Formula & Symmetry & System & Method & Remark & Result \\
\hline
MgAg2 & - & (001) film, about 10 Å thick ({0001} on the underlying hexagonal axes), with Hg for the outermost Ag & PBE+D3 & doubtful: the cells may differ in a second way, such as a distortion that only some of them made, so their differences needn't come from the stated change & work function 4.06 eV \\
indium(III) sulfide (In2S3) & R-3 & (11-20) surface, 6.5 Å thick layer & DFT (r2SCAN) & doubtful: it includes the strain energy of another functional's geometry & surface energy 0.35 J/m2 \\